According to r2SCAN+D3(BJ)-ATM, a hydrogen substitutional on oxygen (HO) (site 3 of 4) in barium tellurate (BaTeO4) in P21/c, monoclinic (1 out of 32) has a net μ_spin per cell of 1 μ_B and a largest local magnetic moment (spin contribution) of 0.183 μ_B.
At the vdW-DF-C09 level, BaInSnZn2 in P4/nmm, tetragonal (remark: doubtful: it includes the strain energy of another functional's geometry) shows a formation energy per atom of -0.41 eV atom⁻¹.